Calculated properties

Formula & Space group & Functional & Result \\
\hline
Pb$_{2}$AcPaSe$_{6}$ & R3 & r2SCAN+rVV10 & computed least direct gap with spin-orbit coupling 1.35 eV \\
C2H6O2S & Cmcm & r2SCAN+rVV10 & electron mass (along a) 0.72 m_e; electron mass (along c) 0.81 m_e; electron mass (along b) 0.83 m_e \\